Calculated properties

Sr2SeBr2 (R-3m, no. 166), free-standing 2D crystal, 1L nanosheet / rVV10 / E_vac − E_VBM: 6.7 eV
Ba3Sb2P (P-62m, no. 189), Sn on the Sb site, 25% Sn-doped / LC-ωPBE (remark: doubtful: the run may have ended in a false, metastable or unconverged electronic or spin state) / calculated widest DOS gap near the Fermi level EF: 0.841 eV / calculated gap between the highest occupied and lowest unoccupied levels: 0.000 eV